According to r2SCAN+rVV10, the reaction Se-Se + HCl → Se-Cl + H-Se of one molecule with one Se-Se bond in vitreous As₂Se₃ (at one 2.36 Å bond picked for a low transition state, with the attacked Se bonded to 1 Se and 1 As, and the leaving Se to 1 Se and 1 As at an angle of 99° to the bond, in the product) (remark: a learned potential made the glass) has a Se···Se separation between the attacked centre and the departing atom of 3.19 angstrom, a distance from the molecule-derived Cl to the attacked Se site of 2.23 angstrom, a d(Cl_molecule–H_transferred) of 2.56 angstrom and a d(Se_leaving–H_transferred) of 1.47 angstrom.